First-principles data

compound; system; theory; remark; peak kinetic energy of any non-PKA atom (35.7 eV recoil) [eV]
tungsten disulphide; S knock-on, 2H, atom with 3 W neighbours, 150-atom supercell, 0 K, lattice constants from r2SCAN+rVV10, PKA direction ≈3° from [0001], 47° from the direction to a bonded neighbour, path passing 0.2 Å from the S atom 3.1 Å along it; r²SCAN molecular dynamics; may be off, as a trajectory didn't conserve energy well; 18.9